We ran r2SCAN+rVV10 on a free-standing (-111) film of 5 cation layers cut from monoclinic (P21/c) ZrO2 (with 4 × (O replaced by 2 F) on each face per 44 Å² cell) (remark: not checked against measurements) and found that its surface stress along the cell's 6.76 Å edge (positive if tensile) is -0.43 N/m, its surface stress perpendicular to the cell's 6.76 Å edge (positive if tensile) is -1.30 N/m and its magnitude of the shear surface stress along the cell's 6.76 Å edge is 0.62 N/m.